Calculated properties

RPBE gives the AsGaIn≡As• defect near the interface of Al<sub>2</sub>O<sub>3</sub> on As-ended In<sub>0.5</sub>Ga<sub>0.5</sub>As(001) (1.4 Å into the In0.5Ga0.5As from interface 2, the lower As-terminated (001) face of In0.5Ga0.5As against Al2O3, total charge 0, reaction: among the atoms of As• + H2S, a step that forms As-S) (remark: one path at one site in one model; a more direct path may be much lower; the start was held apart, and is no minimum; a doubtful saddle; no saddle lies above both ends; not checked against measurements) a forward barrier of 0.00 eV.
HISS predicts that a regular Hf-O bond near the interface of monoclinic HfO2(001) on amorphous SiO2 (0.3 Å into the monoclinic HfO2 from interface 1, total charge 0, reaction: Hf-O + H2S → Hf-SH + H-O) (remark: one path at one site in one model; not checked against measurements) has a forward barrier of 0.85 eV, a reverse barrier of 0.62 eV and a reaction energy (final less initial state) of 0.23 eV.
r2SCAN+rVV10 gives an O vacancy near the a-HfO<sub>2</sub>/monolayer-WSe<sub>2</sub> interface (6.3 Å into the amorphous HfO2 from interface 1, total charge 0, reaction: among the atoms of the O vacancy + H2, a step that breaks Hf-O, Hf-O, Hf-O and Hf-H and forms Hf-H and Hf-O) (remark: one path at one site in one model; a more direct path may be much lower; the start was held apart, and is no minimum; the H2 is bound to the site; a doubtful saddle; no saddle lies above both ends; the climb out of an intermediate well exceeds this barrier; more than one step, with one saddle converged; the start differs between HSE06 and r2SCAN; not checked against measurements) a forward barrier of 0.00 eV.
r2SCAN predicts that a near-interface Ge dangling-bond defect backed by one Ge and two Si at SiO<sub>2</sub> on relaxed Si<sub>0.25</sub>Ge<sub>0.75</sub>(001) (1.4 Å into the Si0.25Ge0.75 from interface 1, total charge 0, reaction: Ge• + NH3 → Ge-NH2 + H) (remark: one path at one site in one model; the released atom ends up bonded, not free; an end point may not be fully relaxed; the path dips below its start; not checked against measurements) has a forward barrier of 1.54 eV.
LC-ωPBE predicts that a dangling bond on Si bonded to two C and one O, near the interface between SiO<sub>2</sub> and the underlying 3C-SiC(001) (0.8 Å into the 3C-SiC from interface 1, total charge 0, reaction: Si• + H2O → Si-OH + H) (remark: one path at one site in one model; the bonds that change differ from those named; a higher saddle may be missing; not checked against measurements) has a forward barrier of 2.59 eV.
HISS predicts that nitrogen vacancy (V_N) in the vicinity of the HfO<sub>2</sub>/GaN(0001) interface (0.9 Å into the GaN from interface 2, the N face, (000-1), of GaN against HfO2, total charge +2, reaction: H in the N vacancy → the vacancy + H on a nearby anion) (remark: one path at one site in one model; not checked against measurements) has a forward barrier of 2.39 eV.
r2SCAN predicts that a near-interface Ge dangling bond with three Ge back-bonds at GeO<sub>2</sub>/Ge(001) (0.9 Å into the Ge from interface 1, total charge 0, reaction: Ge-H → bare Ge + H on a nearby anion) (remark: one path at one site in one model; not checked against measurements) has a forward barrier of 0.61 eV, a reverse barrier of 0.18 eV and a reaction energy (final less initial state) of 0.42 eV.
r2SCAN predicts that a Si dangling bond (backed by three Si) near the interface of Al2O3 on Si(001) (0.5 Å into the Si from interface 2, the lower (001) face of Si against Al2O3, total charge 0, reaction: among the atoms of Si• + HCl, a step that breaks O-H) (remark: one path at one site in one model; a more direct path may be much lower; the start was held apart, and is no minimum; more than one step, with one saddle converged; the start differs between HSE06 and r2SCAN; not checked against measurements) has a forward barrier of 0.53 eV.
RPBE gives a Si dangling bond (backed by two Si and one O) near the interface of SiO2 on Si0.75Ge0.25(001) strained to Si (0.7 Å into the Si0.75Ge0.25 from interface 2, total charge 0, reaction: Si-F → bare Si + F in a nearby bond) (remark: one path at one site in one model; a lower spin state wasn't relaxed; not checked against measurements) a forward barrier of 2.68 eV and a reverse barrier of 0.73 eV.
r2SCAN+rVV10 predicts that an O vacancy near the interface of HfO2/SiO2 on Si(001) (model 2) (0.5 Å into the Si from interface 1, the upper (001) face of Si against SiO2, total charge 0, reaction: Si-Si + H2O → Si-OH + H-Si) (remark: one path at one site in one model; not checked against measurements) has a forward barrier of 1.41 eV, a reverse barrier of 1.64 eV and a reaction energy (final less initial state) of -0.24 eV.
r2SCAN+rVV10 gives an O vacancy near the interface of SiO<sub>2</sub> on Si<sub>0.5</sub>Ge<sub>0.5</sub>(001) strained to Si (5.7 Å into the amorphous SiO2 from interface 1, total charge 0, reaction: Si-Si + a free H atom → Si• + H-Si, or a bridge of H) (remark: one path at one site in one model; the start is hardly a minimum; not checked against measurements) a forward barrier of 0.01 eV and a reaction energy (final less initial state) of -1.65 eV.
HISS predicts that a Si₂Ge≡Si• centre near the HfO<sub>2</sub>/SiO<sub>2</sub>/Si<sub>0.75</sub>Ge<sub>0.25</sub>(001) interface, Si<sub>0.75</sub>Ge<sub>0.25</sub> pseudomorphically strained to Si (0.4 Å into the Si0.75Ge0.25 from interface 1, the upper (001) face of Si0.75Ge0.25 against SiO2, total charge -1, reaction: Si-H + H in a bond of the channel → bare Si + H2) (remark: one path at one site in one model; the bonds that change differ from those named; the same calculation in HSE06 missed its lab check) has a forward barrier of 1.27 eV, a reverse barrier of 1.44 eV and a reaction energy (final less initial state) of -0.17 eV.